Computed values

At the optB88-vdW//rev-vdW-DF2 level, the reaction H2* → 2 H* on Ru(0001) precovered with 2.5 chd per nm² (1.59 nm² cell, chd: 1,3-cyclohexadiene) (remark: not checked against measurements; an adsorbed state may be short-lived) shows a reaction energy with each species adsorbed separately of -0.70 eV.